Calculated properties

When a surface W atom (bonded to 10 W, and to 2 F of the adsorbate; 0.1 Å above the adsorbate-free surface's top heavy atom; one of 2 alike) beside reacted SF4 (split into S (on W) and 4 × F (on W)) on bare W(110) slab (at a coverage of 0.88/nm²) is calculated with PBEsol ΔSCF on r2SCAN+rVV10 geometries (remark: its lab check passed, but had no case like this; other products may be lower), the core-level W 4f7/2 binding energy (from the Fermi level, calibrated to one measured line) is 31.53 eV and the core-level W 4f7/2 binding-energy shift (relative to the substrate's own line) is 0.13 eV.